Computed values

With HSE06 on r2SCAN geometries, we obtain for an In atom (bonded to 5 O; 3.88 Å from the defect) at an O vacancy holding two H (charge 0; as two H on metals; the missing O was bonded to 1 In, 1 Ga and 1 Zn; nearest metals Ga at 1.8 Å, Zn at 2.2 Å, In at 2.3 Å, Zn at 2.8 Å and Ga at 3.6 Å) in a-InGaZnO₄ (remark: such values missed their lab check, which had only other elements; a learned potential made the glass; includes a lasting rearrangement of the glass) a ¹¹⁵In nuclear quadrupole coupling constant (C_Q) of -174 MHz.